When the (11$\bar{2}$0) surface plane of Ca$_4$Ag$_2$ZnGa (R$\bar{3}$m) (t$_{film}$ = 10.3 Å) is calculated with DFT (r2SCAN), the work function Φ is 3.02 eV.
When the (100) surface plane of Zr$_2$WGe$_2$ (P4/mbm) (t$_{film}$ = 13.6 Å) is calculated with DFT (r2SCAN), the work function Φ is 3.98 eV.
When the (110) surface plane of eta-Mn$_3$N$_2$ (I4/mmm) (t$_{film}$ = 4.0 Å) is calculated with HSEsol (remark: not the ground state), the work function Φ is 4.05 eV.
When the (010) surface plane of ZrTi$_4$Ir (C2/m) (t$_{film}$ = 9.0 Å) is calculated with DFT (PBEsol), the work function Φ is 4.28 eV.
We ran DFT (r2SCAN) on the (110) surface plane of Zr$_2$Pd$_2$AlSb (I$\bar{4}$2d) (t$_{film}$ = 6.6 Å) and found that its work function Φ is 3.87 eV.
When the (100) surface of TaNbSe8 (P422) (11.8 Å film) is calculated with DFT (PBEsol), the work function Φ is 5.28 eV.
When the (110) surface of MgSc2Zn (P4mm) (11.1 Å film) is calculated with hybrid DFT (HSE06), the work function Φ is 3.31 eV.
We ran DFT (r2SCAN) on the (100) surface of TaNbC2 (P4/nmm) (6.3 Å film) and found that its work function Φ is 4.04 eV.